First-principles data

## thermal ALD of Ru on Ru(0001) using RuCp2/O2/CH3OH cycles, doses: 10 Pa for 2 s then 100 Pa for 10 s then 100 Pa for 10 s, with 5 s purges
a mean-field microkinetic model on RPBE//rev-vdW-DF2 (worse than guessing on published processes) results
remark: this model missed its lab check; the model has no sink for the precursor's carbon, so any that stays limits growth; etching; that may be false, as this functional puts deposition too far uphill; etching may be this functional's error
net Ru deposition per ALD cycle at 400 °C: -1.1 atoms/nm²